Simulation summary

According to HSE, the point defect Va<sub>O</sub> in magnesium oxide (most favourable atomic arrangement for each defect charge) (remark: not checked against measurements) has an ε(0/+) − E<sub>v</sub> of 3.78 eV, a pressure coefficient of ε(+1/0) − E<sub>V</sub> of -2 meV/GPa and a d[E<sub>C</sub> − ε(+1/0)]/dP of 67 meV/GPa.